Simulation summary

At the r2SCAN ΔSCF on r2SCAN+rVV10 geometries level, an N atom (bonded to 2 C and Sn; N-C 1.44 to 1.45 Å, N-Sn 2.03 Å; one of 2 alike) of intact adsorbed Sn(NMe2)4 on pristine TiN (100) facet (coverage 0.86 × 10¹⁴ cm⁻²) (remark: not checked against measurements; at best metastable, as a reacted form is lower) shows an initial-state ΔBE of N 1s (reference: N bonded to 2 C and Sn in Sn(NMe2)4 vapor, work function of the adsorbate-free surface added) of 0.75 eV.